Computed values

compound	symmetry	case	method	remark	result
ordered WS1.5Se0.5	P-3m1, trigonal	P-3m1 chemical order, 20% hetero-pairs	BLYP	doubtful: it includes the strain energy of another functional's geometry	formation energy -0.7 eV per atom
Ga3NAs2	P3m1, trigonal	ε_[0001] = +0.5%, uniaxial	PBE+D4	-	calculated band gap 0.0 eV
PbSnO2	Cmc21	at 1.5 GPa	PBE+rVV10L	-	calculated smallest direct gap 1.525 eV
MgMn4O8	R-3m, rhombohedral	(11-20)-layered antiferromagnetic order	PBEsol	-	density 4.417 g/cm³; mean distance to the nearest neighbour 1.921 Å